DFT results

Compound	Symmetry	Functional	Result
trigonal Cu2 Na1 S2	P-3m1	DFT-r2SCAN	V/N 17.0 Å³ per atom
orthorhombic calcium bromide chloride	Pmn21	r2SCAN+rVV10	crystal density 3.16 g/cm3; crystal binding energy relative to isolated atoms 4.19 eV/atom